Calculated properties

With DFT-r2SCAN, we obtain for Ca2Ir4InGe3 (P-4m2) (-3.6% uniaxial strain along [001]) a volume of 19 Å³/atom.